{"formula": "Al₄InCoSc", "sg": "#123", "xc": "DFT (r2SCAN)", "calculated band gap [eV]": 0.00}
{"formula": "Sc₃Pt₂Rb₃S₁₀", "sg": "#8", "xc": "hybrid DFT (HSE06)", "calculated band gap [eV]": 2.21}
{"formula": "Nb₇O₈", "sg": "#65", "xc": "DFT (r2SCAN)", "calculated band gap [eV]": 0.00}
{"formula": "BeCr2Se4", "sg": "Fd-3m", "xc": "hybrid DFT (HSE06)", "calculated band gap [eV]": 1.49}